Simulation summary

gaseous TiCl3(NHMe), name: trichloro(methylamido)titanium
functional: r2SCAN-D4//ωB97X-D3(BJ)
remark: not checked against measurements
vertical ionization energy: 9.50 eV
vertical electron affinity: 1.25 eV
adiabatic electron affinity: 1.78 eV
anion vertical detachment energy: 2.09 eV

gaseous CrO2, name: chromium dioxide
functional: PBE0-D3(BJ)//ωB97X-D3(BJ)
remark: not checked against measurements; the double hybrid and the other functionals disagree
vertical ionization energy: 10.27 eV

gaseous SiBr(NMe2)3, name: bromotris(dimethylamino)silane
functional: ωB97M-V//ωB97X-D3(BJ)
remark: not checked against measurements
vertical ionization energy: 8.32 eV
adiabatic ionization energy: 7.66 eV

gaseous IrMeCl2, name: dichloro(methyl)iridium
functional: CCSD(T)//ωB97X-D3(BJ)
remark: not checked against measurements
vertical ionization energy: 9.43 eV
vertical electron affinity: 2.60 eV
adiabatic electron affinity: 2.80 eV
anion vertical detachment energy: 2.95 eV

gaseous NbH5, name: niobium pentahydride
functional: PBE0-D3(BJ)//ωB97X-D3(BJ)
remark: not checked against measurements
vertical ionization energy: 10.99 eV
adiabatic ionization energy (the cation is rearranged): 7.70 eV
vertical electron affinity: 1.43 eV
adiabatic electron affinity: 1.71 eV
anion vertical detachment energy: 1.90 eV

gaseous CH3CHFCH3, name: 2-fluoropropane
functional: B2GP-PLYP-D3(BJ)//ωB97X-D3(BJ)
vertical ionization energy: 11.91 eV
adiabatic ionization energy: 10.81 eV

gaseous InCl3(NH3), name: amminetrichloroindium
functional: PBE0-D3(BJ)//ωB97X-D3(BJ)
remark: not checked against measurements
vertical ionization energy: 10.65 eV
adiabatic ionization energy: 9.96 eV
vertical electron affinity: 0.51 eV
adiabatic electron affinity: 1.53 eV
anion vertical detachment energy: 2.73 eV

gaseous Al(Me-amd), name: (N,N'-dimethylacetamidinato)aluminium
functional: B2GP-PLYP-D3(BJ)//ωB97X-D3(BJ)
remark: not checked against measurements
vertical ionization energy: 6.78 eV
adiabatic ionization energy: 6.47 eV

gaseous AlMe(OH2), name: aqua(methyl)aluminium
functional: PBE0-D3(BJ)//ωB97X-D3(BJ)
remark: not checked against measurements
vertical ionization energy: 6.74 eV
adiabatic ionization energy: 6.41 eV

gaseous HOF, name: hypofluorous acid
functional: CCSD(T)//ωB97X-D3(BJ)
remark: not checked against measurements
vertical ionization energy: 12.87 eV
adiabatic ionization energy: 12.65 eV
adiabatic electron affinity (the anion is in loosely held pieces): 2.78 eV
anion vertical detachment energy (the anion is in loosely held pieces): 5.04 eV

gaseous TaCl2(NH2), name: amidodichlorotantalum
functional: PBE0-D3(BJ)//ωB97X-D3(BJ)
remark: not checked against measurements; a ground state's spin is unsure
vertical ionization energy: 7.40 eV
adiabatic ionization energy: 6.86 eV
vertical electron affinity: 0.75 eV
adiabatic electron affinity: 0.81 eV
anion vertical detachment energy: 0.96 eV

gaseous NbI3, name: niobium triiodide
functional: PBE0-D3(BJ)//ωB97X-D3(BJ)
remark: not checked against measurements
vertical ionization energy: 7.48 eV
adiabatic ionization energy: 7.44 eV
adiabatic electron affinity: 2.54 eV